Within HSE06, Li4CaBi2 (C2/m) is found to have a calculated energy band gap of 1.0 eV.
Within HSE06, a (11-20) slab of HgAsP (R3m) (thickness t = 3.5 Å) is found to have a calculated energy band gap of 0.0 eV.